Calculated properties

LDA run on tetragonal Al₂RhTi in P4/mmm, no. 123 finished: formation energy per atom = -0.7 eV/atom
LDA run on NaFeSe2 in I-4m2 (remark: not the ground state; doubtful) finished: formation energy per atom = -0.5 eV/atom
LDA run on Zn6S2Te3Se in P1 finished: formation energy per atom = -0.5 eV/atom
HSE06 run on rhombohedral Al₄Hf₃B₂ in R32, no. 155 finished: formation energy per atom = -0.3 eV/atom
TM run on cubic GaCu₂Ti in Fm-3m, no. 225 finished: formation energy per atom = -0.3 eV/atom
LDA run on rhombohedral PtNaRbH₂ in R3m, no. 160 finished: formation energy per atom = -0.2 eV/atom
HSE06 run on orthorhombic AgCu₃Nb₆ in Amm2, no. 38 finished: formation energy per atom = 0.1 eV/atom
r2SCAN run on VNbC2 in I41/amd finished: formation energy per atom = -0.6 eV/atom
AM05 run on MgGa2GeN4 in I-4 finished: formation energy per atom = -0.6 eV/atom
r2SCAN run on monoclinic SrSbS₂Cl in C2/m, no. 12 finished: formation energy per atom = -1.5 eV/atom
PET-OMat-S (machine-learned potential) run on trigonal SnAgRbCl₆ in P312, no. 149 finished: formation energy per atom = -1.3 eV/atom
LDA run on rhombohedral ZnCa₄Se₅ in R-3m, no. 166 (remark: doubtful: it includes the strain energy of another functional's geometry) finished: formation energy per atom = -1.7 eV/atom
r2SCAN run on tetragonal Ir₃Si in I4/mcm, no. 140 finished: formation energy per atom = -0.4 eV/atom; vs experiment: formation enthalpy -36.7 kcal/mol (298 K)
MACE-MPA-0 (machine-learned potential) run on orthorhombic ordered Mg₀.₇₅Cd₀.₂₅O in Pmm2, no. 25 finished: formation energy per atom = -2.3 eV/atom
PBEsol run on tetragonal InTi₂LaC in P4/mmm, no. 123 finished: formation energy per atom = -0.2 eV/atom
PBEsol run on tetragonal NbAg₂LiSe₄ in P-42m, no. 111 finished: formation energy per atom = -0.6 eV/atom
r2SCAN run on Co3Si in Pm-3m finished: formation energy per atom = -0.1 eV/atom
PBEsol run on monoclinic Cd₃PClI₂ in Pm, no. 6 finished: formation energy per atom = -0.6 eV/atom
LDA run on hexagonal ZnHgSSe in P6₃mc, no. 186 finished: formation energy per atom = -0.5 eV/atom
N12 run on LaAuS2 in Pmma finished: formation energy per atom = -1.2 eV/atom
HSE06 run on W3ZnCd2Al6 in Fmmm finished: formation energy per atom = 0.1 eV/atom
SevenNet-0+D3(BJ) (machine-learned potential) run on monoclinic GaAlIn₂PAs₃ in Cm, no. 8 finished: formation energy per atom = -0.3 eV/atom
vdW-DF3-opt2 run on Li2BaCaBi2 in P-3m1 finished: formation energy per atom = -0.9 eV/atom
HSE06+D3(BJ) run on rhombohedral ZnYPS in R-3m, no. 166 finished: formation energy per atom = -1.4 eV/atom